Simulation summary

| crystal | system | functional | remark | result |
|---|---|---|---|---|
| a-SiO2 (4.1 OH/nm²) | reaction O-H* + MoCl5 → O-MoCl4* + HCl at a full inhibitor layer of methanesulfonic acid (bound by MeSO3H + OH* → CH3SO3* + H2O; 3.4 per nm²), 1.45 nm² supercell, gas pressure 10 Pa | transition-state theory on rev-vdW-DF2//r2SCAN+rVV10 | not checked against measurements; a higher saddle may lie on the way; one patch of a glass that a learned potential made; the slab has a lower form; with estimated vibrations | log₁₀ of the net reaction rate per surface site (s⁻¹) at 250 °C, side reactions ignored -20.8; log₁₀ of the net reaction rate per surface site (s⁻¹) at 400 °C, side reactions ignored -16.3; log₁₀ of the net reaction rate per surface site (s⁻¹) at 550 °C, side reactions ignored -13.4 |
| amorphous Si3N4 with 4.3×10¹⁴ cm⁻² NH2 and 4.3×10¹⁴ cm⁻² NH | reaction N-H* + Ta(NMe2)5 → N-Ta(NMe2)4* + HNMe2 (Ta(NMe2)5 = pentakis(dimethylamido)tantalum), 1.16 nm² supercell, gas pressure 10 Pa | transition-state theory on rev-vdW-DF2//r2SCAN+rVV10 | this method missed its lab check on sticking probabilities; its edge-sharing tetrahedra may be unusually reactive; one patch of a glass that a learned potential made; the slab has a lower form | log₁₀ of the net reaction rate per surface site (s⁻¹) at 150 °C, side reactions ignored -0.9; log₁₀ of the net reaction rate per surface site (s⁻¹) at 250 °C, side reactions ignored -1.4; log₁₀ of the net reaction rate per surface site (s⁻¹) at 350 °C, side reactions ignored -1.7; log₁₀ of the net reaction rate per surface site (s⁻¹) at 450 °C, side reactions ignored -1.9 |
| bare Ru(0001) | reaction [C6H17N2Si]* + MoO2Cl2 → Cl* + [C6H17N2Si]MoO2Cl* at a full inhibitor layer of bis(dimethylamino)dimethylsilane (bound by SiMe2(NMe2)2 → SiC6H17N2* + ½ H2; 1.9 per nm²), 1.57 nm² cell, gas at 10 Pa | transition-state theory on r2SCAN+rVV10 | not checked against measurements; from a constrained structure, not a true saddle; the adsorbed precursor is ionized, so this holds only at about one per cell; the product can fall back, so it assumes a further step that takes 1 s; with estimated vibrations | log₁₀ of the net reaction rate per surface site (s⁻¹) at 250 °C, side reactions ignored -3.7; log₁₀ of the net reaction rate per surface site (s⁻¹) at 400 °C, side reactions ignored -5.9; log₁₀ of the net reaction rate per surface site (s⁻¹) at 550 °C, side reactions ignored -7.3 |
| amorphous Al2O3 with 7.2 OH per nm² | reaction O-H* + AlMe2(OiPr) → O-AlMe(OiPr)* + CH4 (AlMe2(OiPr) = isopropoxodimethylaluminium) at a full inhibitor layer of (dimethylamino)trimethylsilane (bound by SiMe3(NMe2) + H* → SiC3H9* + C2H7N; 2.7 per nm²), 1.11 nm² cell, gas at 10 Pa | transition-state theory on rev-vdW-DF2//r2SCAN+rVV10 | not checked against measurements; one patch of a glass that a learned potential made; the slab has a lower form; with estimated vibrations | log₁₀ of the net reaction rate per surface site (s⁻¹) at 150 °C, side reactions ignored -8.7; log₁₀ of the net reaction rate per surface site (s⁻¹) at 250 °C, side reactions ignored -8.2; log₁₀ of the net reaction rate per surface site (s⁻¹) at 350 °C, side reactions ignored -7.8 |
| a-HfO2 (6.7 OH/nm²) | reaction HfCl4 → HfCl3* + Cl* at a full inhibitor layer of 2,2,6,6-tetramethyl-3,5-heptanedione (enol) (bound by Hthd + OH* → C11H19O2* + H2O; 1.7 per nm²), less one molecule per cell,, 1.19 nm² supercell, gas pressure 10 Pa | transition-state theory on optB88-vdW//r2SCAN+rVV10 | not checked against measurements; one patch of a glass that a learned potential made; the product can fall back, so it assumes a further step that takes 1 s; with estimated vibrations | log₁₀ of the net reaction rate per surface site (s⁻¹) at 150 °C, side reactions ignored 2.5; log₁₀ of the net reaction rate per surface site (s⁻¹) at 250 °C, side reactions ignored 2.2; log₁₀ of the net reaction rate per surface site (s⁻¹) at 350 °C, side reactions ignored 2.0 |
| bare W(110) | reaction [CH3S]* + HfCp(NMe2)3 → NMe2* + [CH3S]Hf(C5H5)(NMe2)2 (HfCp(NMe2)3 = (cyclopentadienyl)tris(dimethylamido)hafnium) at a full inhibitor layer of methanethiol (bound by MeSH → CH3S* + ½ H2; 8.1 per nm²), less one molecule per cell,, 1.48 nm² cell, gas at 10 Pa | transition-state theory on optB88-vdW//r2SCAN+rVV10 | not checked against measurements; from a constrained structure, not a true saddle; the final products' energy is unknown; the reference layer relaxed to a lower form; with estimated vibrations | log₁₀ of the net reaction rate per surface site (s⁻¹) at 150 °C, side reactions ignored -61.9; log₁₀ of the net reaction rate per surface site (s⁻¹) at 250 °C, side reactions ignored -51.4; log₁₀ of the net reaction rate per surface site (s⁻¹) at 350 °C, side reactions ignored -44.3 |